When KNaAg2GeS4 in F222 (elements: Ag and K) is calculated with r2SCAN+rVV10, the energy cost of the most favourable interchange of one silver atom and one potassium atom is 0.70 eV.